First-principles data

Task: estimate the r2SCAN result for Mo2Co3Si [No. 194].
Answer: interband imaginary permittivity ε″ at 0.5 eV 93, interband imaginary permittivity ε″ at 0.75 eV 56, interband imaginary permittivity ε″ at 1 eV 51, interband imaginary permittivity ε″ at 1.25 eV 46, interband imaginary permittivity ε″ at 1.5 eV 40 and interband imaginary permittivity ε″ at 2 eV 35

Q: What does r2SCAN give for SrPtAs2 [No. 63]?
A: The interband imaginary permittivity ε″ at 3 eV is 8.7 and the interband imaginary permittivity ε″ at 5 eV is 8.5.

Task: estimate the r2SCAN result for Rh2Pt3 [I4/mmm].
Answer: interband imaginary permittivity ε″ at 0.5 eV 277, interband imaginary permittivity ε″ at 0.75 eV 122, interband imaginary permittivity ε″ at 1 eV 60, interband imaginary permittivity ε″ at 1.25 eV 44, interband imaginary permittivity ε″ at 1.5 eV 34 and interband imaginary permittivity ε″ at 2 eV 24

Task: estimate the r2SCAN result for Sc2RhIn8 [P4/mmm].
Answer: interband imaginary permittivity ε″ at 0.5 eV 49, interband imaginary permittivity ε″ at 0.75 eV 39, interband imaginary permittivity ε″ at 1 eV 43, interband imaginary permittivity ε″ at 1.25 eV 38, interband imaginary permittivity ε″ at 1.5 eV 36 and interband imaginary permittivity ε″ at 2 eV 29